Computed values

At the DFT-HSE06 level, an O$_\text{i}^{0}$ center in trigonal NbTi$_3$Cr$_2$N$_6$ (P3m1) (48-atom simulation cell, with respect to the elemental phases) (remark: doubtful: it includes the strain energy of another functional's geometry) shows a formation energy of 2.48 eV. According to DFT-PBEsol, a Vac$_\text{W}^{0}$ center (site 1 of 2) in monoclinic Cr$_2$W$_3$VB$_4$ (C2) (30-atom simulation cell, with respect to the elemental phases) (remark: doubtful: it relaxed to a cell whose proportions differ from the given one's by over 8%) has a formation energy of 3.14 eV. According to optB86b-vdW, the (11$\bar{2}$0) surface plane of rhombohedral Sc$_2$MgO (R3m) (d$_{slab}$ = 9.6 Å) (remark: doubtful: it includes the strain energy of another functional's geometry) has a surface energy of 1.28 J/m². At the N12-SX level, a 2D form of rhombohedral Zr$_2$HfS$_6$ (R$\bar{3}$) (number of layers: 1) shows an ionization potential of 7.02 eV. At the r2SCAN+D3(BJ) level, a V$_\text{Zn}^{0}$ center (6-fold site) in hexagonal Zn$_6$Cu$_6$Mg (P6/mmm) (39-atom simulation cell, with respect to the elemental phases) shows a formation energy of 1.35 eV. According to DFT-HSE06, a Sc$_\text{Se}^{0}$ center in trigonal ScYSe$_2$ (P$\bar{3}$m1) (36-atom simulation cell, with respect to the elemental phases) (remark: doubtful: it includes the strain energy of another functional's geometry) has a formation energy of 7.46 eV. At the DFT (LDA) level, Hf substituting for Cd in CdCN2 (R-3m) (1 in 8) shows a calculated widest gap near the Fermi level of 2.011 eV and a calculated gap between filled and empty levels of 0.000 eV. At the r2SCAN+rVV10 level, the (001) surface plane of monoclinic Cu$_6$NiSc$_2$ (C2/m) (d$_{slab}$ = 11.2 Å) shows a surface energy of 1.66 J/m². At the AK13 level, a V$_\text{Hg}^{0}$ center in tetragonal Zn$_2$HgCdS$_4$ (I$\bar{4}$) (32 atoms per supercell) (remark: doubtful: the moment doesn't fit the electron count, so bands are partly filled on this k-mesh) shows a net spin moment of the cell of 1.777 μB and a largest spin moment on one atom of 0.257 μB. At the PET-OMat-S (machine-learned potential) level, a Pt$_\text{Ge}^{0}$ center (7-fold site) in rhombohedral Al$_6$PtY$_2$Ge$_4$ (R$\bar{3}$m) (52-atom simulation cell, with respect to the elemental phases) shows a formation energy of -1.51 eV. At the DFT (LDA) level, a neutral Cl interstitial in SnClBr (Pnma) (24-atom cell) (remark: doubtful) shows a net spin moment of the cell of 0.000 μB and a largest spin moment on one atom of 0.000 μB. According to DFT-HSE06, orthorhombic Zn$_3$CdTe$_4$ (Pmm2) has a volume of 30.5 Å³ per atom. At the DFT-HSE06 level, tetragonal MgSr$_4$Ba$_5$ (P4/mmm) shows a calculated band gap of 0.00 eV. According to DFT-HSE06, rhombohedral Al$_3$Cu$_2$Ni$_2$ (R3m) has a density of states within about 0.2 eV of the Fermi level of 0.353 states/eV per atom. At the DFT-PBEsol level, the (001) surface plane of monoclinic Pt$_4$Fe$_3$Ti$_2$ (C2/m) (d$_{slab}$ = 15.3 Å) shows a net magnetic moment of 0.87 μB per atom. At the DFT-r2SCAN level, a Mg$_\text{i}^{0}$ center in monoclinic HgCd$_4$MgTe$_6$ (Cm) (36-atom simulation cell, with respect to the elemental phases) shows a formation energy of -0.35 eV. According to DFT (LDA), a Cl$_\text{Se}$ center (next to 2 Pt and 1 Ta) in a sheet of PtTaS$_2$Se$_2$ (Cl doping level: 12.5%) (remark: doubtful) has a work function of 5.21 eV. According to HSE03, a Nb$_\text{Mo}$ center in hexagonal CrMo$_2$VN$_4$ (P$\bar{6}$m2) (substitution level 1/8) has a density of states within about 0.4 eV of the Fermi level of 0.368 states/eV per atom. At the DFT-r2SCAN level, a Co$_\text{Cu}$ center in trigonal CuCaAs (P31m) (substitution level 1/9) shows a substitution energy of 0.44 eV. According to DFT-r2SCAN, Li14Cu2O9 (P-3) (remark: doubtful) has a density of states within about 0.4 eV of the Fermi level of 0.286 states/eV per atom. According to DFT-r2SCAN, a Pb$_\text{Sb}$ center in rhombohedral SbSnPS$_6$ (R3) (substitution level 1/4) has a substitution energy of -0.38 eV. According to DFT-PBEsol, a P$_\text{N}$ center in orthorhombic MoNa$_5$NO$_4$ (Cmcm) (substitution level 1/4) has a substitution energy of 0.83 eV. According to DFT (LDA), the (110) surface plane of tetragonal Ag$_4$NiSc$_5$ (P4/mmm) (d$_{slab}$ = 9.3 Å) has a work function of 3.19 eV. At the r2SCAN+D3(BJ) level, Ge substituting for Al (5-fold site) in Y3Ag3Al8 (C2/m) (1 in 16) shows a density of states within about 0.4 eV of the Fermi level of 0.356 states/eV per atom. At the rVV10 level, trigonal Ca$_2$OCl$_2$ (P$\bar{3}$m1) shows a volume of 21.1 Å³ per atom. According to DFT-HSE06, a V$_\text{Cu}^{0}$ center (site 2 of 3) in orthorhombic Cu$_5$Pd$_3$ (Cmmm) (32 atoms per supercell) has a density of states within about 0.4 eV of the Fermi level of 0.233 states/eV per atom. According to PBEsol+DMFT, MnNiCd6 (P4/mmm) has a largest lasting moment of a d shell in the paramagnet of 3.338 μB and a largest instantaneous moment of a d shell of 3.471 μB. According to DFT (LDA), a S$_\text{Se}$ center (5-fold site) in cubic Y$_6$CaSe$_8$ (Fm$\bar{3}$m) (S doping level: 6.25%) (remark: doubtful) has a density of states within about 0.4 eV of the Fermi level of 0.336 states/eV per atom. At the PET-OMat-S (machine-learned potential) level, orthorhombic Mo$_6$Ta$_5$Zr (Immm) shows a formation energy of -0.13 eV per atom. According to DFT (LDA), a Ca$_\text{Mg}$ center in tetragonal Cu$_4$La$_2$MgSi$_3$ (P$\bar{4}$m2) (substitution level 1/4) has a density of states within about 0.4 eV of the Fermi level of 0.435 states/eV per atom. At the DFT-r2SCAN level, tetragonal BiCuPd$_6$ (P4/mmm) shows a lattice constant a of 4.035 Å and a lattice constant c of 7.706 Å. According to DFT-PBEsol, the (010) surface plane of monoclinic Zn$_3$Mg$_2$SSe$_4$ (Cm) (d$_{slab}$ = 8.1 Å) has an ionization potential of 6.00 eV.